DFT results

Formula, Symmetry, System, Theory, Cl-induced change in net cell magnetic moment (one atom added) [μB]
Sc3RhO, Cmcm, interstitial Cl, r²SCAN, 0.00
V3C2, Cmcm, chlorine interstitial defect (Cl_i), r²SCAN, 0.00
Hf3BN2, Immm, chlorine interstitial defect (Cl_i), r²SCAN, 0.00